We ran PBE0-D3(BJ)//ωB97X-D3(BJ) on the gas-phase dissociative electron attachment e⁻ + AlHMeCl → AlHCl + CH3⁻ (remark: not checked against measurements) and found that its thermochemical threshold at 0 K is 3.46 eV.
We ran r²SCAN-D4//ωB97X-D3(BJ) on the gas-phase dissociative electron attachment e⁻ + YCl2I → YClI + Cl⁻ (remark: not checked against measurements) and found that its thermochemical threshold at 0 K is 1.78 eV.
We ran ωB97M-V//ωB97X-D3(BJ) on MgI(g) + e⁻ → Mg(g) + I⁻(g) (remark: not checked against measurements) and found that its thermochemical threshold at 0 K is -1.25 eV.
When PbCl(g) + e⁻ → Pb(g) + Cl⁻(g) is calculated with ωB97M-V//ωB97X-D3(BJ) (remark: not checked against measurements; an atom's spin-orbit lowering may be too small), the thermochemical threshold at 0 K is -0.29 eV.
We ran B2GP-PLYP-D3(BJ)//ωB97X-D3(BJ) on the gas-phase dissociative electron attachment e⁻ + CH2FCF2 → CH2=CF2 + F⁻ (parent molecule: 1,1,2-trifluoroethyl radical) (remark: not checked against measurements) and found that its thermochemical threshold at 0 K is -1.40 eV.
We ran ωB97M-V//ωB97X-D3(BJ) on the electron-induced dipolar dissociation of gaseous ZrH₂Cl into H⁻ and ZrHCl⁺ (remark: not checked against measurements; a structure keeps a stray imaginary mode) and found that its thermochemical threshold at 0 K is 9.39 eV.
When the gas-phase DEA channel PdO(OH) + e⁻ → PdO⁻ + OH is calculated with r²SCAN-D4//ωB97X-D3(BJ) (remark: not checked against measurements), the thermochemical threshold at 0 K is 1.32 eV.
We ran PBE0-D3(BJ)//ωB97X-D3(BJ) on the gas-phase dissociative electron attachment e⁻ + HfCpMe → HfCp⁻ + CH3 (remark: not checked against measurements) and found that its thermochemical threshold at 0 K is 2.58 eV.